DFT results

When N on P's site next to O on P's site in zinc-blende InP in F-43m (charge +1, Cs symmetry) is calculated with RPBE at r2SCAN's lattice (remark: the structure may be metastable in r2SCAN), the minimum N-In bond distance at the defect in the 64-site cell with one k-point is 2.190 Å and the mean O–In distance over 3 neighbors of the defect O atom in a 64-site cell with one k-point is 2.242 Å.

When the reaction O-H* + Si2Cl6 → O-Si(SiCl3)Cl2* + HCl (first ligand exchange; SiCl3 = trichlorosilyl) on hydroxylated monoclinic HfO2(-111), with 2.3 terminal OH, 2.3 bridging OH and 2.3 H2O per nm² (1.31 nm² cell) is calculated with HSE06-D3(BJ)//r2SCAN+rVV10 (remark: not checked against measurements), the reaction energy from separated reactants to separated products at the most favorable site found is -1.18 eV.

We ran r2SCAN with a full core hole on an O atom (neighbours In at 2.15 Å (which has 5 O), In at 2.21 Å (5 O), In at 2.22 Å (5 O), In at 2.38 Å (6 O); 2.33 Å from the defect) at an O vacancy (charge 0; the missing O was bonded to 2 In and 1 Ga; nearest metals Ga at 1.6 Å, In at 2.0 Å, In at 2.6 Å, In at 3.1 Å and In at 3.4 Å) in amorphous In-Ga oxide (In:Ga = 2:1) (1 eV broadening, energy scale calibrated to ZnO's measured peak) (remark: such values missed their lab check; a learned potential made the glass) and found that its onset energy of the oxygen K-edge NEXAFS spectrum at the 0.25 Mb level is 531.34 eV, its intensity-weighted mean energy of the O K-edge absorption (528–548 eV) is 537.79 eV, its O K-edge XAS peak position (1st of 3 peaks) is 533.0 eV, its energy of the 2nd of 3 maxima in the oxygen K-edge X-ray absorption spectrum is 538.9 eV and its O K-edge photoabsorption peak location (no. 3 of 3) is 541.8 eV.

We ran HSE06 on O vacancy with added Cl near the amorphous HfO2/amorphous SiO2 interface (5.5 angstroms inside the HfO2 (amorphous) from interface 1) (remark: one site in one model; a lower structure may be missing; not checked against measurements) and found that its passivation energy with respect to molecular Cl2 for EF at midgap of amorphous HfO2 (exothermic < 0) is -1.80 eV and its energy change on passivation from HCl, evolving 1/2 H2, with the Fermi level at midgap of amorphous HfO2 (exothermic < 0) is -0.82 eV.

When a nearest-neighbor Si_{Al}–Si_{Al} pair in AlN (charge 0, C1 but nearly Cs symmetry, local vibrational mode: the highest of 2, mainly a stretch of N-Si) is calculated with HSE06 at r2SCAN's lattice (remark: may lie within the host's longitudinal optical band), the harmonic frequency is 924 cm⁻¹.

We ran r2SCAN+rVV10 on a 2-atom Sb cluster on monolayer 1T-HfS2 (lowest form found, unreacted with the surface) (remark: this method missed its lab check) and found that its Eb = [n E_adatom/slab − E_cluster/slab − (n − 1) E_slab]/n is 1.10 eV, its detachment energy of one atom to an isolated adatom is 2.20 eV and its cluster binding energy per atom with respect to atoms in vacuum (> 0 if bound) is 1.58 eV.

When the reaction RuCp2* → Ru(Cp)* + (Cp)* on Ru(0001) precovered with 7.5 CO per nm² (1.59 nm² cell) is calculated with optB88-vdW//rev-vdW-DF2 (remark: the same calculation in rev-vdW-DF2 missed its lab check on clean surfaces' barriers; DFT didn't follow the whole path; the clean surface's value is doubtful), the transition-state destabilisation relative to the clean surface, both energies referenced to the gas (positive = less stable) is -0.40 eV.

When the reaction AsH2C(CH3)3(g) → AsHC(CH3)3* + H* (dissociative adsorption) at the two atoms of one dimer (bare As and bare As) on clean GaAs(001) beta2(2x4) (top-dimer site, 2.55 nm² simulation cell) is calculated with RPBE//r2SCAN+rVV10 (remark: r2SCAN+rVV10 missed its lab check on barriers; a higher saddle may lie on the way), the ΔETS with reactants at infinite separation as reference is 2.03 eV and the activation energy for the back reaction is 0.45 eV.

When a Zn atom (bonded to 4 O; 3.04 Å from the defect) at interstitial H (charge -1; as H on metal; nearest metals In at 1.8 Å, Zn at 1.8 Å, Zn at 2.8 Å, Zn at 2.9 Å and Zn at 3.0 Å) in amorphous In-Zn mixed oxide with a molar In-to-Zn ratio of 1:5 is calculated with LAK on r2SCAN geometries (remark: such values missed their lab check; a learned potential made the glass; usually not the lowest form at this charge), the ⁶⁷Zn NQCC (C_Q) is -26.0 MHz.

We ran transition-state theory on HSE06-D3(BJ)//r2SCAN+rVV10 on the reaction O-H* + O-Cu(acac)* → (O)2Cu* + Hacac (later ligand exchange; following O-H* + Cu(acac)2 → O-Cu(acac)* + Hacac; the grafted Cu is bonded to one O and one OH of the surface) on amorphous SiO2 with an areal OH density of 4.1 groups/nm² (1.45 nm² supercell) (remark: r2SCAN+rVV10 missed its lab check on barriers; may be largely strain; one patch of a glass that a learned potential made; the products lie above the transition state) and found that its log₁₀ of the first-order rate constant for barrier crossing at 100 °C, in s⁻¹ is 2.4, its log₁₀ of the first-order rate constant for barrier crossing at 200 °C, in s⁻¹ is 4.4, its log₁₀ of the first-order rate constant for barrier crossing at 300 °C, in s⁻¹ is 5.8 and its log₁₀ of the first-order rate constant for barrier crossing at 400 °C, in s⁻¹ is 6.7.

We ran PW6B95-D3(BJ)//ωB97X-D3(BJ) on the gas-phase reaction of (acetylacetonato)(1,5-cyclooctadiene) complex Ir(acac)(cod) with H2O2 to form Ir(OOH)(cod) and enol acetylacetone (Hacac: acetylacetone (enol), acac: acetylacetonate, cod: 1,5-cyclooctadiene) (remark: the same calculation in ωB97M-V missed its lab check on activation energies; the saddle lies below the separated products) and found that its activation enthalpy ΔH‡ at 298 K for the singlet pathway from isolated reactants is 40.4 kJ mol⁻¹.

We ran rev-vdW-DF2 on solid Re(C13H19)(CO)2 (C13H19 has SMILES C=CCCc1c(C)c(C)c(C)[c-]1C) (molecular solid crystallizing in P21/c, primitive cell containing 4 formula units) and found that its mean Re-C bond length is 2.203 Å, its shortest intermolecular oxygen–hydrogen contact distance is 2.38 Å, its shortest intermolecular H···H distance is 2.16 Å and its shortest intermolecular carbon–hydrogen contact distance is 2.76 Å.

We ran r2SCAN ΔSCF on a Zn atom (neighbours O at 1.88, 1.99, 2.00 and 2.03 Å; nearest metal Zn at 2.76 Å) in amorphous phase of In-Ga-Zn-O with 2:1:3 cation stoichiometry (pristine, quenched model 5) (remark: not checked against measurements; a learned potential made the glass) and found that its Zn 2p core-level shift (CLS) from the mean Zn binding energy in the pristine film is -0.20 eV.

We ran HSE06 on a nearest-neighbor V_{O}–La_{Zr} pair in HfZrO4 in No. 7 (at an O site coordinated by 1 Hf and 2 Zr (mean distance 2.11 Å), magnetic moment 1 μB in charge state 0 and 0 μB in charge state -1) (remark: such barriers missed their lab check, and real ones can be far lower) and found that its classical electron trapping barrier from configuration-coordinate potential energy curves, defect charge 0 before capture is 0.02 eV and its Marcus-theory energy barrier to electron capture, initial charge 0 is 0.02 eV.

We ran PBEsol on rescaled r2SCAN geometries on a free-standing 1.79 nm thick (001) film of PtSi in Pnma (24 atomic layers, both faces Si-terminated and cut 0.66 Å above the next Pt layer, 300 K, current along [010]) (remark: not checked against measurements) and found that its ballistic conductance per unit width is 10.3 G₀/nm, its ballistic Landauer conductance per cross-sectional area G/A is 0.448 ×10¹⁵ S/m², its ballistic G/A as a fraction of the bulk value is 1.03 and its ratio of electrical conductivity to that of the bulk for a common constant relaxation time is 0.913.

We ran rev-vdW-DF2 on gaseous OsC10H17 in the saturated vapor over solid Os2(C5Me5)2H4 (molecular solid crystallizing in P2/c, primitive cell containing 2 formula units) (remark: this method missed its lab check on differences between like compounds; melting and decomposition are ignored; this method overstates metal-organics' vapor pressures, on average over tenfold; a very soft mode may overstate the entropy and pressure; this functional's sublimation energies depend on the pseudopotentials) and found that its vapour-phase mole fraction at the temperature where the vapour pressure reaches 1 Torr is 7.7e-23.